Ga2NiCo2 in Cmcm, orthorhombic by r2SCAN => shear modulus G 75.3 GPa, elastic modulus (E) 198 GPa, lateral contraction ratio ν 0.31, calculated density 8.99 g/cm^3, modulus of hydrostatic compression 177 GPa, universal anisotropy factor A_U 1.9
InTa3 in P4/mmm, tetragonal by r2SCAN => shear modulus G 81.8 GPa, elastic modulus (E) 212 GPa, lateral contraction ratio ν 0.29, calculated density 14.6 g/cm^3, modulus of hydrostatic compression 169 GPa, universal anisotropy factor A_U 0.44
AlNi2Er2 in Immm, orthorhombic by r2SCAN => shear modulus G 41.2 GPa, elastic modulus (E) 109 GPa, lateral contraction ratio ν 0.32, calculated density 8.84 g/cm^3, modulus of hydrostatic compression 102 GPa, universal anisotropy factor A_U 0.60
C8H7CoN3OS2 in P-1, triclinic by r2SCAN+rVV10 => shear modulus G 6.0 GPa, elastic modulus (E) 16.2 GPa, lateral contraction ratio ν 0.34, calculated density 1.82 g/cm^3, modulus of hydrostatic compression 13.5 GPa, universal anisotropy factor A_U 5.2
Ga4Mg2Ge in I4/mmm, tetragonal by r2SCAN => shear modulus G 20.0 GPa, elastic modulus (E) 54.2 GPa, lateral contraction ratio ν 0.35, calculated density 5.04 g/cm^3, modulus of hydrostatic compression 61.6 GPa, universal anisotropy factor A_U 11
C11H10Cu2I2N2S in P-1, triclinic by r2SCAN+rVV10 => shear modulus G 6.8 GPa, elastic modulus (E) 18.1 GPa, lateral contraction ratio ν 0.33, calculated density 2.76 g/cm^3, modulus of hydrostatic compression 15.3 GPa, universal anisotropy factor A_U 4.8
Ir5Rh4 in I4/mmm, tetragonal by r2SCAN => shear modulus G 205 GPa, elastic modulus (E) 510 GPa, lateral contraction ratio ν 0.25, calculated density 18.1 g/cm^3, modulus of hydrostatic compression 334 GPa, universal anisotropy factor A_U 0.18
Co4AsP3 in Pm, monoclinic by r2SCAN => shear modulus G 107 GPa, elastic modulus (E) 271 GPa, lateral contraction ratio ν 0.26, calculated density 7.10 g/cm^3, modulus of hydrostatic compression 187 GPa, universal anisotropy factor A_U 0.12